Computed values

We ran RPBE on r2SCAN geometries on Fe on Ta's site in Ta in P42/mnm (the lowest of the inequivalent sites) (remark: not checked against measurements) and found that its dissolution energy of Fe, referenced to bulk Fe is -0.08 eV.
We ran r2SCAN on HSE06 geometries on a nearest-neighbor C_O–H_i pair in HfO2 in Pca2_1 (charge 0, spin 1/2, on the O site with 3 Hf at a mean 2.10 Å, about C1 symmetry, nucleus: O with 3 Hf at 2.04 to 2.19 Å, 2.62 Å from the atom with the most spin) (remark: this charge is never the stable one; the electron may be partly the host's own) and found that its quadrupolar coupling constant χ of oxygen-17 is 1.33 MHz and its spin-up minus spin-down electron count in the atom's Voronoi cell is 0.059 electrons.
We ran hybrid DFT (HSE06) on interstitial carbon near the interface between Si4O5N2 and Si(001) (0.7 Å into the Si from interface 2, bonded to 1 H + 3 Si at charge +2, bonded to 3 Si at charge -2) (remark: one site in one model; the defect moves or rebonds away from this site; this method missed its lab check) and found that its vertical transition level relative to the Si valence band maximum, q = +2 → +1 is 0.46 eV, its E(q = +1, geometry of q = +2) − E(q = +1, relaxed geometry) is 0.31 eV, its vertical transition level relative to the Si valence band maximum, q = +1 → +2 is -0.08 eV, its E(q = +2, geometry of q = +1) − E(q = +2, relaxed geometry) is 0.23 eV and its offset ΔQ of the potential energy minima in the configuration coordinate diagram, +2/+1 is 2.1 amu^½ Å.
We ran PBEsol on r2SCAN+rVV10 geometries on a substrate-free ZrO2 film with a thickness of 2 cation layers, cut parallel to the (001) plane of the polar Pca21 crystal (polar axis c, with 2 H2O taken up on each face per 27 Å² cell) (remark: the same calculation in r2SCAN+rVV10 missed its lab check; includes the effect of the field from its faces' net charge; it may have no barrier to the lower form; rough, as the bare film leaves this phase; only metastable) and found that its E_ads per H2O on the clean slab (negative if exothermic) is -1.179 eV.
When a nearest-neighbor In_Ge–Si_Ge pair in diamond-cubic Ge in Fd-3m (at the measured lattice, charge -1) is calculated with DFT (r2SCAN) (remark: such values missed their lab check; one k-point can split like atoms by about 0.3 eV), the ΔE_B(Ge 2p) relative to the perfect crystal (initial state, mean of 3 atoms 3.0 Å from the defect centre) is -0.28 eV, the ΔE_B(Ge 2p) relative to the perfect crystal (initial state, mean of 3 atoms 3.2 Å from the defect centre) is -0.67 eV, the ΔE_B(Ge 2p) relative to the perfect crystal (initial state, mean of 5 atoms 4.1 Å from the defect centre) is -0.14 eV, the ΔE_B(Ge 2p) relative to the perfect crystal (initial state, mean of 2 atoms 4.2 Å from the defect centre) is -0.26 eV and the ΔE_B(Ge 2p) relative to the perfect crystal (initial state, mean of 3 atoms 5.0 Å from the defect centre) is -0.19 eV.
When an O atom (bonded to 3 Ga; 3.61 Å from the defect) at an O vacancy holding one H (charge +1; as H on metal; the missing O was bonded to 3 Ga; nearest metals Ga at 1.8 Å, Ga at 2.2 Å, Ga at 2.3 Å, Ga at 3.1 Å and Ga at 3.6 Å) in Ga2O3 in the amorphous phase is calculated with DFT (r2SCAN) (remark: such values missed their lab check; a learned potential made the glass), the ¹⁷O quadrupole coupling constant (C_Q) is 4.83 MHz and the electric field gradient asymmetry parameter is 0.56.
We ran DFT (r2SCAN) on Ge on La's site in rhombohedral LaAlO3 in R-3c and found that its germanium Bader net charge at a total defect charge of +1 is 2.34 e and its germanium Bader net charge at a total defect charge of -1 is 1.32 e.
When Si–Ge bond cleavage in Si(GeH3)(OH)2-GeH3 (SiGe cluster model) by HF with HCl in aqueous solution (3 further explicit waters, etchant at 1 mol/L, its parts already together, associative path) is calculated with ωB97M-V/SMD//B3LYP-D4 (remark: this method missed its lab check; in ωB97M-V/SMD it lies below a neighboring minimum, so is no barrier from that side), the Gibbs free energy of TS2 (2 H transfers) relative to the separated reactants at 25 °C is 56.7 kJ/mol and the ΔG‡ of TS4 measured from the separated reactants at 25 °C (step with 2 H transfers) is 54.2 kJ/mol.
When Si-Ge bond oxidation in an aqueous medium with HO2⁻ as the oxidant (SiGe represented by a Si(GeH3)(OH)2-GeH3 cluster) (1 further explicit water, etchant at 1 mol/L, multistep oxidation) is calculated with PBE0-D3(BJ)/SMD//B3LYP-D4 (remark: this method missed its lab check; the change with temperature is unreliable; with so few waters the barrier may be far off; ωB97M-V's barriers for Ge and SiGe are far above those from measured etch rates), the decadic logarithm of the Eyring–Polanyi rate per bond in s⁻¹ at 80 °C with etchant at 1 mol dm⁻³ is 7.5.
We ran harmonic transition-state theory on RPBE//rev-vdW-DF2 on the reaction CO* → C* + O* on Si-terminated TaSi2(10-12) precovered with 5.9 O per nm² (1.53 nm² cell) (remark: the barrier may be too high, as the path starts above the reactants' lowest state; the surface itself rearranges; any barrier to entering the layer is left out) and found that its log10 of the reactive uptake coefficient at 300 °C, excluding site blocking by the layer is -8.4.
When a Ga atom (bonded to 4 O at 1.82 to 1.89 Å) (the 3rd highest in coupling of 3 such) in amorphous InGaZnO_x (In/Ga/Zn molar ratio 1/2/1) (defect-free, quenched sample 6) is calculated with HSE06 on r2SCAN geometries (remark: such values missed their lab check; a learned potential made the glass), the ⁷¹Ga C_Q is -16.0 MHz.
When an O atom (bonded to 1 In and 3 Zn; 2.65 Å from the defect) at interstitial H (charge -1; as a hydroxyl; nearest metals Zn at 2.4 Å, Zn at 2.5 Å, Zn at 2.8 Å, Zn at 2.8 Å and Zn at 2.8 Å) in amorphous ternary oxide containing indium and zinc in a mole ratio of 1 to 1 is calculated with LAK on r2SCAN geometries (remark: such values missed their lab check; a learned potential made the glass; it may ionize in a larger cell; metals trap two of the electrons, and in HSE06 such forms are almost never as stable as charge +1; the sign means little, as η is near 1), the ¹⁷O quadrupole coupling constant (C_Q) is -2.07 MHz.
When the point defect La_Zr in ZrSiO4 in I4_1/amd (net spin 2 μB at charge +1 and 1 μB at charge 0) is calculated with DD-r2SCAN, the (+1/0) defect level above the top of the valence band is 0.76 eV and the (+1/0) defect level below the bottom of the conduction band is 6.92 eV.
We ran r2SCAN with HSE06 band edges + a polaron self-interaction correction on the point defect C_Si in alpha-Si3N4 (on the 6c site with 4 N neighbours at a mean 1.74 Å) (remark: the host's gap may be too narrow) and found that its (+1/0) defect level above the top of the valence band is 0.75 eV and its (+1/0) defect level below the bottom of the conduction band is 5.39 eV.
We ran r2SCAN on HSE06 geometries on a nearest-neighbor Al_Ge–F_O pair in alpha-quartz GeO2 (charge -1, spin 1/2, about C1 symmetry, nucleus: O with 1 Ge at 1.71 Å and 1 Al at 1.74 Å, 3.23 Å from the atom with the most spin) (remark: this charge is never the stable one) and found that its quadrupolar coupling constant χ of oxygen-17 is -6.61 MHz and its spin-up minus spin-down electron count in the atom's Voronoi cell is 0.019 electrons.
When an I atom (in I2Si; bonded to Si, and to Co of the surface) of reacted SiI4 (split into I2Si (on Co and Si) and 2 × I (on Co and Si)) on (111)-oriented CoSi2 with a bare surface ending in the atomic planes Si, Co, Si (coverage 0.91 per nm²) is calculated with r2SCAN ΔSCF on r2SCAN+rVV10 geometries (remark: its lab check passed, but had no case like this; other products may be lower), the I 3d5/2 core-level binding energy (CLBE, Fermi-level reference, aligned to one measured peak) is 620.02 eV.
When gaseous AlH2Me (name: dihydrido(methyl)aluminium) is calculated with G0W0@ωB97X-D3(BJ)//ωB97X-D3(BJ), the binding energy of occupied level 1, counted from the highest, with levels of like energy grouped is 10.8 eV.
We ran DFT (r2SCAN) on the 18 O atoms (those within 4 Å of the defect) at an O vacancy with one H 2.9 Å away (charge -1; as H on metal; the missing O was bonded to 3 Ga; the metals nearest to the vacant site are Ga at 1.6 Å, Ga at 1.6 Å, Ga at 2.1 Å, Ga at 3.4 Å and Ga at 3.4 Å) in amorphous ternary oxide containing gallium and zinc in a mole ratio of 5 to 1 (remark: not checked against measurements; a learned potential made the glass; metals trap two of the electrons; without the cell's charged background, about 0.2 eV higher per unit of positive charge) and found that its average defect-induced change in the initial-state O 1s binding energy of the same atoms is -0.08 eV.
When InMe3 adsorbed on 4H-SiC(000-1), with one H on each top C atom (coverage 1.02 per nm², intact) is calculated with HSE06-D3//r2SCAN+rVV10 (remark: not checked against measurements), the adsorption energy, negative when adsorption is favourable is -0.68 eV.
When gaseous Ir(OH)4F2 is calculated with ωB97M-V//ωB97X-D3(BJ) (remark: strong spin-orbit coupling is left out), the doublet–quartet energy difference E(doublet) − E(quartet) is 5.8 kJ/mol.
When the reaction Zr(Me2amd)2* + 2 F* → Zr vacancy + ZrF2(Me2amd)2(g) (Me2amd = N,N'-dimethylacetamidinate) at a top Zr atom (originally bonded to 6 F) on β-ZrF4(-111) slab (1.80 nm² cell) is calculated with r2SCAN+rVV10 (remark: not checked against measurements), the energy change on desorption of the etch product is 2.67 eV.
When the gas-phase ion-pair formation e⁻ + NbCl5(PMe3) → NbCl5⁻ + PMe3⁺ + e⁻ is calculated with B2GP-PLYP-D3(BJ)//ωB97X-D3(BJ) (remark: not checked against measurements), the thermochemical threshold at 0 K is 6.10 eV.
When the reaction B-O + H2S → B-SH + H-O of one molecule with one B-O bond in borophosphosilicate glass with three B and two P to 14 Si (modelled as Si28B6P4O75) (mean over 3 typical bonds) is calculated with r2SCAN on r2SCAN+rVV10 geometries (remark: the same calculation in r2SCAN+rVV10 missed its lab check on reaction energies; the glass is a bond-switching model; at some sites the attacked bond doesn't fully break), the E(product) − E(empty glass) − E(free molecule) is 1.21 eV.
When a nearest-neighbor S_O–Zr_Si pair in α-quartz SiO2 (charge +3, spin 1/2, about C1 symmetry, nucleus: O with 2 Si at 1.59 to 1.64 Å, 3.01 Å from the atom with the most spin) is calculated with DD-PBE0 on HSE06 geometries, the isotropic ¹⁷O hyperfine constant A_iso is -5.54 MHz, the anisotropic ¹⁷O hyperfine coupling constant b (A∥ = a + 2b) is -1.63 MHz, the quadrupolar coupling constant χ of oxygen-17 is -6.04 MHz and the spin-up minus spin-down electron count in the atom's Voronoi cell is 0.010 electrons.
We ran PBEsol on r2SCAN+rVV10 geometries on a cubic MgO (100) slab model (rock salt, Fm-3m, 7 cation layers, no substrate) (3×3 cell, bare, doped with 1 Sr for Mg per 79 Å² cell, dopants in the second cation layer) (remark: not checked against measurements) and found that its solution energy (taking up rock-salt SrO and giving off rock-salt MgO) is 2.500 eV per Sr and its doping-induced change in the vacuum level difference (dopant-side surface minus opposite surface) is 0.04 eV.
When the point defect P_Ti in rhombohedral BaTiO3 in R3m is calculated with hybrid DFT (HSE06) (remark: this charge state isn't settled), the d_NN(P–O) at q = +1 is 1.53 Å, the P displacement from the ideal lattice site, charge state +1 is 0.50 Å, the d_NN(P–O) at q = 0 is 1.54 Å and the P displacement from the ideal lattice site, charge state 0 is 0.48 Å.
We ran PBEsol on r2SCAN geometries on the point defect Mn_Al in ScAl in Pm-3m (rich limits set by the pure elements or spontaneous vacancies, ignoring other compounds) (remark: not checked against measurements) and found that its dissolution energy of Mn from bulk Mn (Sc-rich) is -0.11 eV and its dissolution energy of Mn from bulk Mn (Al-rich) is 0.83 eV.
We ran HSE06 on r2SCAN+rVV10 geometries on the polar Pca2₁ phase of HfO2 with 12.5 cat.% La and compensating vacancies on 3.12% of O sites ((001) film at +2% biaxial strain, one quasi-random Hf28La4O62 cell, uniform polarization reversal with oxygen crossing the cation planes, through Pbcm) (remark: not checked against measurements; the polar phase is strongly distorted; includes an atom's hop to another site) and found that its activation barrier for ferroelectric switching is 198.2 meV per formula unit.
When the gas-phase oxidative addition Rh(hfac)(CO)2 + N2H4 → Rh(hfac)(NH2)2(CO)2 (hfac: hexafluoroacetylacetonate) is calculated with transition-state theory with Eckart tunneling on PBE0-D3(BJ)//ωB97X-D3(BJ) (remark: the same calculation in ωB97M-V missed its lab check on rates; spin-contaminated; may be far slower at low pressure), the log10 of the bimolecular rate constant in cm³/(molecule·s) at 100 °C (high-pressure limit) is -41.1, the log10 of the bimolecular rate constant in cm³/(molecule·s) at 200 °C (high-pressure limit) is -35.4, the log10 of the bimolecular rate constant in cm³/(molecule·s) at 300 °C (high-pressure limit) is -31.7 and the log10 of the bimolecular rate constant in cm³/(molecule·s) at 400 °C (high-pressure limit) is -29.0.
We ran transition-state theory on r2SCAN+rVV10 on one Ar atom in SiN:H (Si-rich, amorphous, H content 13 at.%, model Si52N56H16) (at one cell's bottleneck, in a ring of 8 Si and 5 N atoms, centred 1.39 Å from the nearest atom of the undisturbed glass, closest contact Ar to H 2.13 Å) (remark: not checked against measurements; the glass is a bond-switching model; uncertain by an order of magnitude or more; a real film may be far more permeable) and found that its log_10 of the 25 °C dilute-gas permeability through that cell, expressed in mol s⁻¹ m⁻¹ Pa⁻¹ is -71.0, its log_10 of the 200 °C dilute-gas permeability through that cell, expressed in mol s⁻¹ m⁻¹ Pa⁻¹ is -50.0 and its log_10 of the 400 °C dilute-gas permeability through that cell, expressed in mol s⁻¹ m⁻¹ Pa⁻¹ is -39.4.
When the overall reaction WF6(g) + B2H6(g) = W(s) + 2BF3(g) + 3H2(g) is calculated with ωB97M-V with measured sublimation enthalpies (remark: this method missed its lab check), the reaction enthalpy at 298 K is -4.98 eV.
We ran harmonic transition-state theory on RPBE//rev-vdW-DF2 on the reaction AlH3(N(CH3)3)* → AlH3* + N(CH3)3* on Al-terminated RuAl(100) precovered with 1.9 chd per nm² (1.61 nm² cell, chd: 1,3-cyclohexadiene) (remark: only an estimate, as no saddle converged; may be too fast, as any rise to the separated fragments isn't counted) and found that its log10 of the rate constant of the forward reaction in s⁻¹ at 200 °C is 10.5, its log10 of the rate constant of the forward reaction in s⁻¹ at 300 °C is 11.2, its log10 of the rate constant of the forward reaction in s⁻¹ at 400 °C is 11.7 and its log10 of the reactive uptake coefficient at 300 °C, excluding site blocking by the layer is 0.0.